- Au5Hf(100) (#12), 8.8 Å film: HSE12s near-Fermi-level density of states (DOS, window half-width ≈ 0.2 eV) 0.364 states/eV per atom